Calculated properties

Calculations on a surface Al atom (bonded to 6 O; 0.7 Å below the adsorbate-free surface's top heavy atom) beside reacted SiMe2Cl2 (split into C2H6ClSi (on O) and Cl (on Al)) on bare alpha-Al2O3 (0001) (surface coverage 0.73 nm⁻²) with HSE06 ΔSCF on r2SCAN+rVV10 geometries (remark: its lab check passed, but had no case like this; its calibration, in a metal, may not carry over; other products may be lower) yield a BE(Al 2p3/2) relative to E_vac of the surface prior to adsorption (single-line experimental calibration) of 78.65 eV.
With PBEsol ΔSCF on r2SCAN+rVV10 geometries, we obtain for a surface Al atom (bonded to 9 Al, and to Sn of the adsorbate; 0.1 Å above the adsorbate-free surface's top heavy atom) beside intact adsorbed Sn(NMe2)4 on clean Al(111) (surface coverage 0.91 nm⁻²) (remark: its lab check passed, but had no case like this; partly dissociated, with a bond stretched by over 18%; at best metastable, as a reacted form is lower) an Al 2p3/2 binding energy (referenced to the Fermi level, calibrated to one measured line) of 72.64 eV and an Al 2p3/2 core-level shift with respect to the substrate line of 0.00 eV.